First-principles data

Q: What does DFT-r2SCAN give for a pair made of a Zr atom occupying a Hf lattice site and a native O interstitial (Zr_Hf–O_i) in monoclinic HfO2 (#14) (charge 0, on the O site with 3 Hf at 2.04 to 2.14 Å, atom: O with 1 O at 1.49 Å, 1 Zr at 2.19 Å and 2 Hf at 2.27 to 2.43 Å, part of the defect)?
A: The Bader charge of O (ground state) is -0.71 e.

Task: estimate the r2SCAN on r2SCAN+rVV10 geometries result for a surface O atom (bonded to Al, and to Mo of the adsorbate; 0.7 Å above the adsorbate-free surface's top heavy atom) beside intact adsorbed MoF6 on clean α-Al2O3(0001) (surface concentration Γ = 0.73 nm⁻²) (remark: partly dissociated, with a bond stretched by over 18%; at best metastable, as a reacted form is lower; a bond of the surface opens; less sure, as electrons probably drifted into a level that the hole pulls down).
Answer: Bader charge of O (with the core hole, counting its charge) -0.77 e

Q: What does r2SCAN on r2SCAN+rVV10 geometries give for a surface O atom (bonded to H and Si, and to Al of the adsorbate; donating an H bond to Cl; 0.2 Å above the adsorbate-free surface's top heavy atom; one of 2 alike) beside reacted Al2Cl6 (split into 2 × AlCl3 (on O)) on (101) surface of α-cristobalite SiO2 with a single-silanol density of 4.9 nm⁻² (surface concentration Γ = 0.61 nm⁻²) (remark: other products may be lower)?
A: The Bader charge of O (ground state) is -1.58 e, the Bader charge of O (with the core hole, counting its charge) is -0.95 e and the range of the initial-state O 1s shifts over the like atoms (highest less lowest) is 0.26 eV.